First-principles data

Crystal, Symmetry, System, Method, Remark, Principal ¹¹⁹Sn hyperfine value (smallest in size) [MHz], Principal ¹¹⁹Sn hyperfine value (middle in size) [MHz], Principal ¹¹⁹Sn hyperfine value (largest in size) [MHz]
rutile SnO2, P42/mnm, "Ga on Sn's site next to Ga on Sn's site, charge -1, spin 1/2, about Cs symmetry, nucleus: Sn with 6 O at 2.05 to 2.10 Å, 3.64 Å from the atom with the most spin", HSE06 hybrid DFT, the isotropic part lacks core polarization, 8.79, 10.1, 10.5